compound, space group, case, theory, electron affinity [eV]
ordered Mg0.5Zn0.5O, #156, "(11-20) surface plane, slab thickness = 9.9 Å", DFT-PBE, 3.68